{"formula": "InGaZnO4 with an amorphous structure", "case": "O atom (bonded to 1 In, 1 Ga and 1 Zn; 2.93 Å from the defect) at an O vacancy (charge 0; the missing O was bonded to 1 In, 2 Ga and 1 Zn; nearest metals In at 1.6 Å, Zn at 2.0 Å, Ga at 2.3 Å, Ga at 2.5 Å and Ga at 2.8 Å)", "xc": "DFT-r2SCAN", "remark": "such values missed their lab check; a learned potential made the glass", "electric quadrupole coupling constant C_Q of the O-17 nucleus [MHz]": 4.69, "electric-field-gradient (EFG) asymmetry η": 0.17}